Computed values

LDA on r2SCAN+rVV10 geometries run on Zr in place of Hf at the 180° domain wall on (010) in polar orthorhombic (Pca21) HfO2, with the tetragonal pattern kept and the polar layers in register, at -2% biaxial strain across the polar axis, charge 0, defect at (0, 0, 0) of the non-polar parent's cell, one defect per 52 Å² of wall, wall moving with oxygen staying in its cation tetrahedron (remark: not checked against measurements) finished: overall energy barrier for the domain wall to pass the defect, easier direction = 0.105 eV, overall energy barrier for the domain wall to pass the defect, harder direction = 0.111 eV
r2SCAN on r2SCAN+rVV10 geometries run on N in place of O at the 180° domain wall on (010) in polar orthorhombic (Pca21) Hf0.5Zr0.5O2, with the tetragonal pattern kept and the polar layers in register, cations ordered in planes that alternate along c, at -1% biaxial strain across the polar axis, charge -1, defect at (0.25, 0.75, 0.25) of the non-polar parent's cell, 3-fold O site, one defect per 53 Å² of wall, wall moving with oxygen staying in its cation tetrahedron (remark: not checked against measurements; the wall slides freely from some places; uncorrected for its images' field, which can attract the wall) finished: overall energy barrier for the domain wall to pass the defect, easier direction = 0.415 eV, overall energy barrier for the domain wall to pass the defect, harder direction = 0.450 eV
LDA on r2SCAN+rVV10 geometries run on Al-for-Hf substitution at the (010)-plane 180° ferroelectric domain wall in o-phase (Pca2_1) Hf0.5Zr0.5O2, tetragonal pattern conserved, polar layers in registry, cation order in alternating planes along c, ε_biax = -1% perpendicular to the polar axis, q = -1, defect at (0, 0, 0) in fractional coordinates of the non-polar parent cell, 53 Å² of wall per defect, O remains in its cation tetrahedron during motion (remark: not checked against measurements; the wall slides freely from some places; uncorrected for its images' field, which can attract the wall) finished: overall energy barrier for the domain wall to pass the defect, easier direction = 0.472 eV, overall energy barrier for the domain wall to pass the defect, harder direction = 0.473 eV
HSE06 on r2SCAN+rVV10 geometries run on Si substituting for Hf paired with an O vacancy at the 180° domain wall on (100) in polar orthorhombic (Pca2₁) Hf0.5Zr0.5O2, tetragonal pattern reversed, polar layers in registry, cation order in alternating planes along c, q = 0, defect at (0, 0, 0) and (0.25, -0.25, 0.25) in fractional coordinates of the non-polar parent cell, CN = 3 O site, 51 Å² of wall per defect, O goes through the cation plane during motion (remark: not checked against measurements; the defect partly reverses its neighbours; the wall slides freely from some places; an upper bound) finished: overall energy barrier for the domain wall to pass the defect, easier direction = 1.235 eV, overall energy barrier for the domain wall to pass the defect, harder direction = 1.497 eV